First-principles data

Compound & Symmetry & Case & experiment & Functional & Computed Eg [eV] \\
\hline
hexagonal Ba3C & P6_3/mcm, No. 193 & - & - & DFT-LDA & 0.00 \\
berlinite AlPO4 & P3_121, No. 152 & +3.6% shear strain between [1-100] and [11-20] & unstrained AlPO4 (phase not stated): optical gap = 8.1 eV & DFT (PBE) & 5.59 \\
hexagonal Ca2SbH & P-6m2, No. 187 & at 6 GPa & - & DFT-LDA & 1.32 \\
orthorhombic BiInS2Te & Imm2, No. 44 & at 1 GPa & - & PBE+D3(BJ) & 1.06 \\